Within r2SCAN, ordered CaSn0.75Ge0.25N2 (R-3m) is found to have a Ca RMS displacement per axis at 298 K of 0.070 angstrom, a Sn RMS displacement per axis at 298 K of 0.057 angstrom, a Ge RMS displacement per axis at 298 K of 0.079 angstrom and a N RMS displacement per axis at 298 K of 0.070 angstrom.
CuGa2AsTe2 (I-4m2) was studied in r²SCAN+rVV10, where its Cu RMS displacement per axis at 298 K equals 0.120 angstrom, its Ga RMS displacement per axis at 298 K equals 0.101 angstrom, its As RMS displacement per axis at 298 K equals 0.093 angstrom and its Te RMS displacement per axis at 298 K equals 0.096 angstrom.
Within r2SCAN, TlInS2 (R-3m) is found to have a Tl RMS displacement per axis at 298 K of 0.166 angstrom, an In RMS displacement per axis at 298 K of 0.101 angstrom and a S RMS displacement per axis at 298 K of 0.103 angstrom.
FeAs4 (C2/m) was studied in r2SCAN, where its Fe RMS displacement per axis at 298 K equals 0.059 angstrom and its As RMS displacement per axis at 298 K equals 0.067 angstrom.
Li3SbS3 (Pna21) was studied in r2SCAN, where its Li RMS displacement per axis at 298 K equals 0.165 angstrom, its Sb RMS displacement per axis at 298 K equals 0.113 angstrom and its S RMS displacement per axis at 298 K equals 0.121 angstrom.
MgGa2GeO6 (C2/c) was studied in r2SCAN, where its Mg RMS displacement per axis at 298 K equals 0.104 angstrom, its Ga RMS displacement per axis at 298 K equals 0.074 angstrom, its Ge RMS displacement per axis at 298 K equals 0.069 angstrom and its O RMS displacement per axis at 298 K equals 0.086 angstrom.
Within r2SCAN, cassiterite (SnO2) is found to have a Sn RMS displacement per axis at 298 K of 0.054 angstrom and an O RMS displacement per axis at 298 K of 0.074 angstrom.
Within r2SCAN, BaSr2Ca2F10 (I4/mmm) is found to have a Ba RMS displacement per axis at 298 K of 0.083 angstrom, a Sr RMS displacement per axis at 298 K of 0.081 angstrom, a Ca RMS displacement per axis at 298 K of 0.088 angstrom and a F RMS displacement per axis at 298 K of 0.103 angstrom.
Tl2BeF4 (Pnma) was studied in r2SCAN, where its Tl RMS displacement per axis at 298 K equals 0.180 angstrom, its Be RMS displacement per axis at 298 K equals 0.145 angstrom and its F RMS displacement per axis at 298 K equals 0.208 angstrom.
Within r2SCAN, AlB2 (P6/mmm) is found to have an Al RMS displacement per axis at 298 K of 0.074 angstrom and a B RMS displacement per axis at 298 K of 0.065 angstrom.
NaMnCrF6 (P321) was studied in r²SCAN+U, where its Na RMS displacement per axis at 298 K equals 0.116 angstrom, its Mn RMS displacement per axis at 298 K equals 0.100 angstrom, its Cr RMS displacement per axis at 298 K equals 0.094 angstrom and its F RMS displacement per axis at 298 K equals 0.123 angstrom.
La3Ni (Pnma) was studied in r2SCAN, where its La RMS displacement per axis at 298 K equals 0.145 angstrom and its Ni RMS displacement per axis at 298 K equals 0.165 angstrom.
Er2Ti2O7 pyrochlore was studied in r2SCAN, where its Er RMS displacement per axis at 298 K equals 0.115 angstrom, its Ti RMS displacement per axis at 298 K equals 0.097 angstrom and its O RMS displacement per axis at 298 K equals 0.077 angstrom.
Within r²SCAN+rVV10, Zn(AsF6)2 (P-1) is found to have a Zn RMS displacement per axis at 298 K of 0.112 angstrom, an As RMS displacement per axis at 298 K of 0.103 angstrom and a F RMS displacement per axis at 298 K of 0.133 angstrom.
Pb3P4O13 (P-1) was studied in r2SCAN, where its Pb RMS displacement per axis at 298 K equals 0.111 angstrom, its P RMS displacement per axis at 298 K equals 0.091 angstrom and its O RMS displacement per axis at 298 K equals 0.120 angstrom.
Ca2V3O8 (P63) was studied in r²SCAN+U, where its Ca RMS displacement per axis at 298 K equals 0.088 angstrom, its V RMS displacement per axis at 298 K equals 0.082 angstrom and its O RMS displacement per axis at 298 K equals 0.089 angstrom.
Within r²SCAN+rVV10, AgCdInS3 (Cm) is found to have an Ag RMS displacement per axis at 298 K of 0.203 angstrom, a Cd RMS displacement per axis at 298 K of 0.152 angstrom, an In RMS displacement per axis at 298 K of 0.131 angstrom and a S RMS displacement per axis at 298 K of 0.140 angstrom.
Within r²SCAN+U, Mn2Pd3O8 (C2/m) is found to have a Mn RMS displacement per axis at 298 K of 0.085 angstrom, a Pd RMS displacement per axis at 298 K of 0.066 angstrom and an O RMS displacement per axis at 298 K of 0.084 angstrom.
Within r2SCAN, MnThSe3 (Cmcm) is found to have a Mn RMS displacement per axis at 298 K of 0.135 angstrom, a Th RMS displacement per axis at 298 K of 0.088 angstrom and a Se RMS displacement per axis at 298 K of 0.091 angstrom.
Within r2SCAN, MoAl3 (C2/m) is found to have a Mo RMS displacement per axis at 298 K of 0.052 angstrom and an Al RMS displacement per axis at 298 K of 0.072 angstrom.
Within r2SCAN, Ca4(CN2)N2 (Pnma) is found to have a Ca RMS displacement per axis at 298 K of 0.087 angstrom, a C RMS displacement per axis at 298 K of 0.101 angstrom and a N RMS displacement per axis at 298 K of 0.108 angstrom.
Within r2SCAN, KCuZrF7 (Cmcm) is found to have a K RMS displacement per axis at 298 K of 0.230 angstrom, a Cu RMS displacement per axis at 298 K of 0.100 angstrom, a Zr RMS displacement per axis at 298 K of 0.085 angstrom and a F RMS displacement per axis at 298 K of 0.129 angstrom.
Within r2SCAN, Hg4OF6 (P63mc) is found to have a Hg RMS displacement per axis at 298 K of 0.118 angstrom, an O RMS displacement per axis at 298 K of 0.101 angstrom and a F RMS displacement per axis at 298 K of 0.144 angstrom.
MnIn2Cr2S6 (C2/m) was studied in r2SCAN, where its Mn RMS displacement per axis at 298 K equals 0.103 angstrom, its In RMS displacement per axis at 298 K equals 0.096 angstrom, its Cr RMS displacement per axis at 298 K equals 0.082 angstrom and its S RMS displacement per axis at 298 K equals 0.090 angstrom.
LiY2Ti2O5S2 (Immm) was studied in r2SCAN, where its Li RMS displacement per axis at 298 K equals 0.150 angstrom, its Y RMS displacement per axis at 298 K equals 0.073 angstrom, its Ti RMS displacement per axis at 298 K equals 0.062 angstrom, its O RMS displacement per axis at 298 K equals 0.081 angstrom and its S RMS displacement per axis at 298 K equals 0.077 angstrom.
ordered Fe3Ge0.5Si0.5 (P4/mmm) was studied in r2SCAN, where its Fe RMS displacement per axis at 298 K equals 0.084 angstrom, its Ge RMS displacement per axis at 298 K equals 0.082 angstrom and its Si RMS displacement per axis at 298 K equals 0.099 angstrom.
Within r2SCAN, Y6MnSn2S14 (P3) is found to have an Y RMS displacement per axis at 298 K of 0.098 angstrom, a Mn RMS displacement per axis at 298 K of 0.104 angstrom, a Sn RMS displacement per axis at 298 K of 0.093 angstrom and a S RMS displacement per axis at 298 K of 0.096 angstrom.
Within r²SCAN+rVV10, CuZrF6·4H2O (P21/c) is found to have a Cu RMS displacement per axis at 298 K of 0.117 angstrom, a Zr RMS displacement per axis at 298 K of 0.109 angstrom, an O RMS displacement per axis at 298 K of 0.148 angstrom, a H RMS displacement per axis at 298 K of 0.202 angstrom and a F RMS displacement per axis at 298 K of 0.167 angstrom.
Within r2SCAN, K4PbO4 (P-1) is found to have a K RMS displacement per axis at 298 K of 0.142 angstrom, a Pb RMS displacement per axis at 298 K of 0.105 angstrom and an O RMS displacement per axis at 298 K of 0.141 angstrom.
Within r²SCAN+rVV10, K2AuAsS4 (P21/m) is found to have a K RMS displacement per axis at 298 K of 0.178 angstrom, an Au RMS displacement per axis at 298 K of 0.160 angstrom, an As RMS displacement per axis at 298 K of 0.126 angstrom and a S RMS displacement per axis at 298 K of 0.167 angstrom.
Heusler Co2TiGa was studied in r2SCAN, where its Co RMS displacement per axis at 298 K equals 0.063 angstrom, its Ti RMS displacement per axis at 298 K equals 0.059 angstrom and its Ga RMS displacement per axis at 298 K equals 0.063 angstrom.
bismite (Bi2O3) was studied in r2SCAN, where its Bi RMS displacement per axis at 298 K equals 0.094 angstrom and its O RMS displacement per axis at 298 K equals 0.111 angstrom.